First-principles data

We ran r2SCAN on HSE06 geometries on the V_Si–C_Si complex in quartz (silicon(IV) oxide) (No. 154) (charge -3, spin 1/2, about C1 symmetry, nucleus: O with 2 Si at 1.59 to 1.64 Å, 4.84 Å from the atom with the most spin) (remark: HSE06, which gave the structure, may spread the hole too far; in a test radical the isotropic part was over 25% off the all-electron value) and found that its a_iso(¹⁷O) is -17.9 MHz and its ¹⁷O axial hyperfine parameter b with A∥ = a + 2b is -3.10 MHz.
When the Ru_Hf defect in monoclinic hafnium(IV) oxide (No. 14) (charge 0, spin 1, about C1 symmetry, nucleus: O with 1 Ru at 2.11 Å and 3 Hf at 2.15 to 2.27 Å, 2.11 Å from the atom with the most spin) is calculated with DD-PBE0 on HSE06 geometries, the a_iso(¹⁷O) is -6.39 MHz, the ¹⁷O axial hyperfine parameter b with A∥ = a + 2b is 2.42 MHz, the ¹⁷O nuclear quadrupole coupling e²Qq/h is -2.76 MHz and the N↑ − N↓ in the atom's Voronoi cell is 0.048 electrons.
We ran r2SCAN on HSE06 geometries on the Al_i defect in α-aluminum(III) oxide (charge +2, spin 1/2, about C3 symmetry, nucleus: O with 4 Al at 1.83 to 2.01 Å, 2.29 Å from the atom with the most spin, mean of 3 alike) (remark: this charge is never the stable one; in a test radical the isotropic part was over 25% off the all-electron value) and found that its a_iso(¹⁷O) is -184 MHz and its ¹⁷O axial hyperfine parameter b with A∥ = a + 2b is -16.8 MHz.